DFT results

crystal & symmetry & system & method & remark & result \\
\hline
MgZnSn2O6 & R3 & +1.2% biaxial strain in the (0001) plane & DFT-PBEsol & - & energy relative to the unstrained cell 3.100 meV/atom; mean in-plane stress, positive in tension 3.971 GPa \\
rhombohedral Bi & R-3m & +1.5% biaxial strain in the (0001) plane & DFT-PBEsol & - & energy relative to the unstrained cell 3.375 meV/atom; mean in-plane stress, positive in tension 1.108 GPa \\
Fe$_3$Ru$_3$La$_2$Si$_4$ & P2/m & under uniaxial strain of -1.5% in the [010] direction & DFT-PBE & doubtful & energy relative to the unstrained cell 1.346 meV/atom \\
TiNbCN & Cm & +1.5% biaxial strain in the (001) plane, other dimensions held & PET-MAD-S 1.6 (machine-learned potential) & - & energy relative to the unstrained cell 8.297 meV/atom; mean in-plane stress, positive in tension 8.221 GPa \\
Hf3NbO8 & P-4m2 & +1% biaxial strain in the (001) plane & DFT-r2SCAN & doubtful: it includes the strain energy of another functional's geometry & energy relative to the unstrained cell 9.992 meV/atom \\
WTe$_2$ & - & free-standing 2D crystal, +3% in-plane biaxial strain & DFT-PBEsol & - & energy relative to the unstrained cell 20.38 meV/atom; mean in-plane stress, positive in tension 3.024 N/m \\
AsBrZn₂ & R3m & +0.75% strain applied along the [112̄0] axis & DFT-r2SCAN & - & energy relative to the unstrained cell 0.255 meV/atom; uniaxial stress, positive in tension 0.461 GPa \\
SnRh$_2$ & Pnma & under uniaxial strain of +1% in the [010] direction & PET-OMat-S (machine-learned potential) & - & energy relative to the unstrained cell 0.711 meV/atom; uniaxial stress, positive in tension 1.415 GPa \\
TiZrPb$_2$O$_6$ & P4mm & under biaxial strain of -0.8% in the (001) plane & PET-OMAD-S+D3(BJ) (machine-learned potential) & - & energy relative to the unstrained cell 1.067 meV/atom; mean in-plane stress, positive in tension -1.623 GPa \\
LiNbO3-type TaLiO$_3$ & - & +1.6% axial strain along [0001] at fixed cross-section & DFT-PBEsol & - & energy relative to the unstrained cell 2.239 meV/atom; uniaxial stress, positive in tension 4.232 GPa \\
SnSiO$_4$ & Cmmm & (010) biaxial strain, ε$_∥$ = +1%, ε$_⊥$ = 0 & rigid-ion Morse (force field) & - & energy relative to the unstrained cell 4.405 meV/atom; mean in-plane stress, positive in tension 6.837 GPa \\
Ge3Si7 & Cm & +2% biaxial strain in the (100) plane & GFN1-xTB (tight binding) & - & energy relative to the unstrained cell 8.515 meV/atom; mean in-plane stress, positive in tension 2.910 GPa \\
ZnCdS$_2$ & P3m1 & under biaxial strain of +4.5% in the (0001) plane & DFT-PBE & - & energy relative to the unstrained cell 27.54 meV/atom; mean in-plane stress, positive in tension 4.192 GPa \\
Ruddlesden-Popper HfSr$_2$O$_4$ & I4/mmm & under biaxial strain of -1.6% in the (100) plane & MACE-MPA-0 (machine-learned potential) & - & energy relative to the unstrained cell 7.294 meV/atom; mean in-plane stress, positive in tension -4.856 GPa \\
NaNO$_2$ & Imm2 & under uniaxial strain of +1.6% in the [010] direction & DFT (LDA) & - & energy relative to the unstrained cell 0.513 meV/atom; uniaxial stress, positive in tension 1.023 GPa \\
SnMg$_2$SiO$_6$ & R3 & under biaxial strain of +3% in the (0001) plane & DFT-r2SCAN & - & energy relative to the unstrained cell 24.70 meV/atom; mean in-plane stress, positive in tension 12.86 GPa \\